With r²SCAN+rVV10, we obtain for a free-standing (001) film of 6 cation layers cut from monoclinic (P21/c) HfO2 (2×1 cell, bare, doped with 2 Al for Hf and 1 O vacancy per 53 Å² cell, dopants in the outermost cation layer) (remark: not checked against measurements) an avg. effective CN of Al of 4.3, an average Al–ligand distance in the first coordination shell of 1.833 Å, a mean Al Bader charge of 2.49 e, a shortest Al–Al distance of 3.71 Å, a minimum Al–oxygen vacancy separation of 2.55 Å and a mean change of the bond vectors well away from the dopants of 0.01 Å.
With r²SCAN+rVV10, we obtain for a freestanding (-111)-oriented monoclinic ZrO2 (P21/c) thin film with a thickness of 6 cation layers (bare, doped with 1 Al for Zr and 1 interstitial H per 44 Å² cell, dopants in the second cation layer) (remark: not checked against measurements) an avg. effective CN of Al of 5.6, an average Al–ligand distance in the first coordination shell of 1.939 Å, a mean Al Bader charge of 2.52 e, a shortest aluminum–hydrogen distance of 2.28 Å and a mean change of the bond vectors well away from the dopants of 0.02 Å.